With RPA, on RPBE's structures, we obtain for PdAu2Zn(001) (I4/mmm) a ΔE_ads of OH at the RPA level of 0.12 eV.
With RPA, on RPBE's structures, we obtain for Pd5PbP(001) (P4/mmm) a ΔE_ads of OH at the RPA level of 0.33 eV.
Calculations on Rh2Pd3(0001) (R-3m) with RPA, on RPBE's structures yield a ΔE_ads of OH at the RPA level of 0.65 eV.
Calculations on FeB-type YNi(100) with RPA, on RPBE's structures yield a ΔE_ads of OH at the RPA level of -2.27 eV.
Calculations on the (10-10) surface of Nb5Ga4 (P63/mcm) (sites: 1) with RPA, on RPBE's structures yield a ΔE_ads of OH at the RPA level of -2.31 eV.
With RPA, on RPBE's structures, we obtain for ZrTi2S(130) (Cmcm) (sites: 1) a ΔE_ads of OH at the RPA level of -2.47 eV.